Crystal & Space group & Method & Density of states at the Fermi level with spin-orbit coupling [per eV per atom] \\
\hline
Y3Rh2Sn4 & C2/m & DFT-r2SCAN & 0.54 \\